Calculated properties

Task: estimate the r2SCAN+U result for Cs2K2Ni3F10 (I4/mmm).
Answer: cell volume per atom 15.2 A^3/atom

Task: estimate the HSE06 result for Ag3TaS4 (P-43m).
Answer: calculated energy band gap 2.75 eV

Q: What does r2SCAN give for Au2CuNi2Sc (Cm)?
A: The incompressibility is 158 GPa.

Task: estimate the r2SCAN result for Ni4Co3Fe9 (Pm-3m).
Answer: crystal density 8.26 g/cm3, E_hull (compound itself excluded from the hull) 66 meV/atom, E_coh per atom 4.75 eV atom⁻¹ and electronic DOS g(E_F) 1.09 per eV per atom

Q: What does HSE06 give for Li2C2O4 (P2_1/c)?
A: The calculated energy band gap is 5.05 eV.

Q: What does HSE06 give for AuAg2Cs3Sb2 (C2/m)?
A: The calculated energy band gap is 1.78 eV.

Q: What does r2SCAN give for SnCoW (F-43m)?
A: The calculated energy band gap is 0.00 eV.

Q: What does HSE06 give for Ge2O4HCl (P1)?
A: The calculated energy band gap is 5.74 eV.

Task: estimate the r2SCAN+U result for Rb2FeI2Br2 (P21212).
Answer: crystal density 3.07 g/cm3 and E_hull (compound itself excluded from the hull) 42 meV/atom

Task: estimate the PBE result for Li5AlO4 (Pmmn).
Answer: shear modulus μ 51 GPa and modulus of elasticity 127 GPa

Task: estimate the r2SCAN result for TcMnB (P6222).
Answer: magnetic moment 0.00 μ_B/atom

Task: estimate the PBE result for Cs4S (P6_3/mmc).
Answer: ΔH_f -0.58 eV atom⁻¹

Task: estimate the r2SCAN+U result for Mn2CoCsO6 (C2/m).
Answer: ΔH_f -1.81 eV atom⁻¹

Task: estimate the r2SCAN+U result for CrMn2F6 (C2/m).
Answer: magnetic moment 0.67 μ_B/atom

Task: estimate the r2SCAN+rVV10 result for La2O2Br (Cmcm).
Answer: magnetic moment 0.00 μ_B/atom

Q: What does r2SCAN give for K5Rb3O4 (Cm)?
A: The cell volume per atom is 23.1 A^3/atom.